r²SCAN gives a sheet of SnGeIn4Te8 [C2/m] (2 layers) an ionization energy of 5.15 eV.